Q: What does the Wannier-Mott model (on r2SCAN's masses and permittivity) give for the thallium tantalum niobium oxide Tl2Ta3NbO11 (space group C2/c) (remark: by the Wannier-Mott model)?
A: The calculated exciton binding energy included in the optical gap is 0.20 eV.

Q: What does the Wannier-Mott model (on r2SCAN's masses and permittivity) give for the beryllium aluminum telluride BeAl4Te7 (space group P2_1) (remark: by the Wannier-Mott model)?
A: The calculated exciton binding energy included in the optical gap is 0.07 eV.

Q: What does the Wannier-Mott model (on r2SCAN's masses and permittivity) give for the zinc tantalum nitride Zn2TaN3 (space group Imm2) (remark: by the Wannier-Mott model)?
A: The calculated exciton binding energy included in the optical gap is 0.08 eV.

Task: estimate the the Wannier-Mott model (on r2SCAN's masses and permittivity) result for MoB2S4 (space group P3m1) (remark: by the Wannier-Mott model).
Answer: calculated exciton binding energy included in the optical gap 0.11 eV

Task: estimate the the Wannier-Mott model (on r2SCAN's masses and permittivity) result for cubic BAs (remark: by the Wannier-Mott model).
Answer: calculated exciton binding energy included in the optical gap 0.02 eV

Task: estimate the the Wannier-Mott model (on r2SCAN's masses and permittivity) result for ZnAlAsTe (space group Pmn2_1) (remark: by the Wannier-Mott model).
Answer: calculated exciton binding energy included in the optical gap 0.03 eV

Task: estimate the the Wannier-Mott model (on r2SCAN's masses and permittivity) result for Rb4Au3Br (space group Cmcm) (remark: by the Wannier-Mott model).
Answer: calculated exciton binding energy included in the optical gap 0.20 eV

Q: What does the Wannier-Mott model (on r2SCAN's masses and permittivity) give for Zn2AsN3 (space group Cmc2_1) (remark: by the Wannier-Mott model)?
A: The calculated exciton binding energy included in the optical gap is 0.06 eV.

Task: estimate the the Wannier-Mott model (on r2SCAN's masses and permittivity) result for CdZnSe2 (space group P-4m2) (remark: by the Wannier-Mott model).
Answer: calculated exciton binding energy included in the optical gap 0.02 eV